Computed values

* Hf2ZrTaCo8 in R3m: r²SCAN field gradient Vzz (Zr) 1.63 ×10²¹ V/m², field gradient's asymmetry (Zr) 0.00, quadrupole coupling size (Zr) 6.92 MHz, highest NQR line (Zr) 2.08 MHz, field gradient Vzz (Ta) -0.78 ×10²¹ V/m², field gradient's asymmetry (Ta) 0.00